First-principles data

| Formula | Case | Theory | Remark | Gallium-69 contact hyperfine constant [MHz] | ⁶⁹Ga anisotropic hyperfine parameter b (A∥ = a + 2b) [MHz] |
|---|---|---|---|---|---|
| wurtzite GaN | substitutional Hg impurity at the Ga site, charge 0, spin 1/2, about Cs symmetry, nucleus: Ga with 4 N at 1.93 to 1.94 Å, 1.94 Å from the atom with the most spin, mean of 2 alike | DD-PBE0 on HSE06 geometries | the isotropic part lacks core polarization | -82.1 | 1.17 |